tetragonal (P42/nmc) ZrO2 with Mg on 3.12% of the cation sites and compensating vacancies on 1.56% of the O sites, clamped to the polar phase's (111) plane at +3% biaxial strain, in its own lowest orientation, one quasi-random Zr31MgO63 cell by GGA-PBEsol (remark: the same calculation in r2SCAN+rVV10 missed its lab check; the tetragonal cell is distorted, and is tetragonal only on average) => mean static permittivity (at fixed strain) 34.7, static permittivity normal to the film (at fixed strain, with its fourfold axis at about 55° to the film's normal) 26.5, lowest principal static permittivity (at fixed strain) 21.4, middle principal static permittivity (at fixed strain) 30.6, highest principal static permittivity (at fixed strain) 52.1
amorphous multicomponent oxide with In, Ga and Zn cations in a mole ratio of 1:1:2, O atom (bonded to 1 In, 2 Ga and 1 Zn at 1.88 to 2.11 Å), defect-free, melt-quenched sample 4 by LAK on r2SCAN geometries (remark: such values missed their lab check; a learned potential made the glass) => quadrupole coupling C_Q of ¹⁷O 3.03 MHz
copper substituted for silicon at the coincidence interface between silicon-terminated CoSi2(111) and tantalum-terminated WC-structured TaN(0001), areal solute density 1/0.86 nm⁻², commensurate 7:12 surface cells, θ = 10.9°, ε(TaN) = -2.2%, -2.2% by RPBE (remark: not checked against measurements; an idealized interface, with no sites tried inside the TaN) => segregation energy from a substitutional site in bulk CoSi2 (negative if bound) (most stable site) -0.69 eV
fragmentation of surface-bound MoO(HCl)(NH) into surface-bound MoO(NH) and HCl on the (001) face of beta-Mo2N terminated by molybdenum and nitrogen by r2SCAN+rVV10//rev-vdW-DF2 (remark: the same calculation in rev-vdW-DF2 missed its lab check; the barrier may be far too high, as the path may not begin at the reactant's lowest pose; only an estimate, as no saddle converged) => activation barrier from the adsorbed reactant 0.98 eV
aqueous cleavage of the Si-Si bond of SiF-Si across the dimer of a nine-atom cage cut from Si(100) and capped with H (a cluster model of silicon) by F⁻, 3 additional explicit H₂O, etchant at 1 mol L⁻¹, associative reaction path by ωB97M-V/SMD//B3LYP-D4 (remark: this method missed its lab check) => gas-phase electronic part of the Gibbs energy barrier at 25 °C -126.8 kJ/mol, continuum solvation part of the Gibbs energy barrier at 25 °C 104.4 kJ/mol, zero-point part of the Gibbs energy barrier at 25 °C -0.7 kJ/mol, thermal enthalpy part of the Gibbs energy barrier at 25 °C -4.3 kJ/mol, entropic (-TΔS) part of the Gibbs energy barrier at 25 °C 67.6 kJ/mol
an intermediate of the gas-phase ligand exchange AlF3 + BH3 → AlHF2 + BH2F, singlet, with both the old and the new bonds by r2SCAN-D4//ωB97X-D3(BJ) (remark: not checked against measurements) => enthalpy at 298 K relative to the separated reactants -97.1 kJ/mol
freestanding (001)-oriented antipolar Pbca HfO2 thin film with a thickness of 4 cation layers, bare slab, Miller indices for a 10.0 × 5.2 × 5.0 Å cell by r2SCAN+rVV10 (remark: not checked against measurements) => surface stress along the cell's 5.21 Å edge (positive if tensile) -1.96 N/m, surface stress perpendicular to the cell's 5.21 Å edge (positive if tensile) 1.53 N/m, magnitude of the shear surface stress along the cell's 5.21 Å edge 0.00 N/m
a-Al2O3 with a surface OH coverage of 7.2 per nm², reaction [C4H12NSi]* + Mo(C6H6)2 → [C4H12NSi]Mo(C6H6)* + C6H6 at a full inhibitor layer of bis(dimethylamino)dimethylsilane (bound by SiMe2(NMe2)2 + H* → SiC4H12N* + C2H7N; 1.8 per nm²), lateral cell area 1.11 nm², under 10 Pa of gas by transition-state theory on HSE06-D3(BJ)//r2SCAN+rVV10 (remark: not checked against measurements; a structure isn't fully relaxed; from a constrained structure, not a true saddle; one patch of a glass that a learned potential made; the slab has a lower form; the true top may be higher; with estimated vibrations) => log10 of the net rate per site in s⁻¹, ignoring competing reactions (150 °C) -22.9, log10 of the net rate per site in s⁻¹, ignoring competing reactions (250 °C) -18.3, log10 of the net rate per site in s⁻¹, ignoring competing reactions (350 °C) -15.2
bare Cu(111), reaction HfCpCl3 → Hf(C5H5)Cl2* + Cl* (HfCpCl3 = trichloro(cyclopentadienyl)hafnium) at a full inhibitor layer of butanethiol (bound by BuSH → C4H9S* + ½ H2; 6.1 per nm²), 1.48 nm² cell by optB88-vdW//r2SCAN+rVV10 (remark: not checked against measurements; a surface atom is drawn up, over an unknown barrier; from a constrained structure, not a true saddle; its electronic state is in doubt) => transition-state energy (relative to the separated reactants) 2.97 eV, activation barrier (from the adsorbed state) 3.50 eV, shift of the transition-state energy by the inhibitor (inhibited less uninhibited surface, each at its best site) 3.61 eV
diamond-cubic Ge, Co_Ge center, total magnetic moment 2 μB for q = -1 and 3 μB for q = -2 by r²SCAN (remark: depends on the cell's size; this level is far from its measurements; such energies were too low in their lab check) => vertical emission energy if radiative (electron capture at charge -1) 0.11 eV, vertical photoionization energy (electron release from charge -2) 0.16 eV, vertical emission energy if radiative (hole capture at charge -2) 0.29 eV, vertical photoionization energy (hole release from charge -1) 0.34 eV
an isolated pair of neutral Ar and Te atoms, lowest electronic state found, classical scattering by the repulsive part of the potential, by centre-of-mass energy by scalar-relativistic LDA (remark: not checked against measurements) => momentum-transfer cross section (at 100 eV) 4.72 Å², momentum-transfer cross section (at 300 eV) 2.80 Å², momentum-transfer cross section (at 1000 eV) 1.41 Å², momentum-transfer cross section (at 3000 eV) 0.685 Å²
CoSi2(111) (bare, Si-Co-Si termination), surface Co atom (bonded to 7 Si, and to S of the adsorbate; 0.3 Å below the adsorbate-free surface's top heavy atom) beside intact adsorbed H2S, adsorption density 0.91 nm⁻² by PBEsol ΔSCF on r2SCAN+rVV10 geometries (remark: its lab check passed, but had no case like this; its calibration, in a metal, may not carry over; at best metastable, as a reacted form is lower) => core-level Co 2p3/2 binding energy (from the Fermi level, calibrated to one measured line) 778.45 eV
Si-doped o-ZrO2 (Pca2₁) at 6.25% of the cation sites, with the dopants layered in successive adjacent cation planes perpendicular to b, zero stress, Zr30Si2O64 supercell, homogeneous switching via Pbcm with O atoms crossing the cation planes by r²SCAN (remark: the same calculation in r2SCAN+rVV10 missed its lab check; real films switch at far lower fields) => intrinsic coercive field from the path's steepest slope (forward) 21.9 MV/cm, intrinsic coercive field from the path's steepest slope (backward) 22.0 MV/cm
elementary step SiH3N(CH3)2* + * → SiH2N(CH3)2* + H* on Mo(110) by r2SCAN+rVV10//rev-vdW-DF2 (remark: not checked against measurements) => reaction energy (each species adsorbed separately) -0.32 eV
COOH(a) → CO(a) + OH(a), NiSi(111), Ni/Si termination by RPBE//rev-vdW-DF2 (remark: not checked against measurements) => reaction energy (each species adsorbed separately) -0.87 eV
dehydrated a-SiO2 surface carrying free OH groups (1.4 per nm²) alongside strained, exposed Si atoms, Si atom (bonded to 3 H and N) of intact adsorbed SiH3(NiPr2), adsorption density 0.69 nm⁻² by r2SCAN+rVV10 (remark: one small patch, and a learned potential made the glass; the surface is metastable, as it has a lower form; at best metastable, as a reacted form is lower) => shortest bond length Si-H 1.47 Å, longest bond length Si-H 1.48 Å, bond length Si-N 1.84 Å, height above the adsorbate-free surface's top heavy atom 1.5 Å